[r2SCAN+rVV10] bare (10-10) face of AlN, surface N atom (bonded to 3 Al, and to C of the adsorbate; 0.3 Å below the adsorbate-free surface's top heavy atom) beside intact adsorbed CO2, coverage 1.08 per nm²: shortest N–Al bond length = 1.88 Å, maximum bond distance r_max(N–Al) = 1.90 Å, length of the N-C bond to the adsorbed species = 1.38 Å